DFT results

Q: What does HSE06 give for V(Ag) (q = 0) (site 2 of 3) in silver tantalum niobium sulfide (Ag6TaNbS8) [P-4m2, tetragonal] (periodic cell with 32 atoms)?
A: The computed largest eigenvalue gap in the neighborhood of the Fermi level is 2.520 eV and the computed energy separation between the highest filled and lowest empty states is 0.000 eV.

Q: What does PBEsol give for the (11-20) surface plane of TiSiC2 [P3m1, trigonal] (8.1 Å thick)?
A: The electron affinity χ is 3.4 eV.

Q: What does r2SCAN+D3(BJ) give for Sr2CuGe2O7 [P-421m, tetragonal]?
A: The magnetization M is 0.1 Bohr magnetons per atom.

Q: What does rVV10 give for Si substituting for Ga (site 5 of 7) in Ga7AlTe4Se4 [P3m1] (1 in 21)?
A: The substitution energy is 1.3 eV.

Q: What does PET-MAD-S 1.6 (machine-learned potential) give for the (100) surface plane of lanthanum zirconium silicide (LaZrSi) [P4/nmm, tetragonal] (8.5 Å thick)?
A: The surface energy γ is 1.4 J/m2.

Q: What does HSE06 give for V(O) (q = 0) (site 2 of 4) in barium gallium oxide (BaGa4O7) [C2/c, monoclinic] (periodic cell with 24 atoms)?
A: The average outward displacement of the defect's nearest neighbors is -0.237 Å and the maximum host-atom displacement Δr_max is 0.273 Å.

Task: estimate the r2SCAN+SOC result for P(Se) (3-fold site) in vanadium selenide (V2Se3) [P21/m, monoclinic] (1/18 substitution) (remark: doubtful: it includes the strain energy of another functional's geometry).
Answer: substitution energy 0.9 eV

Q: What does HISS give for LaRhGa intermetallic [P4/nmm, tetragonal]?
A: The DOS within ~0.4 eV of EF is 0.554 states/eV per atom.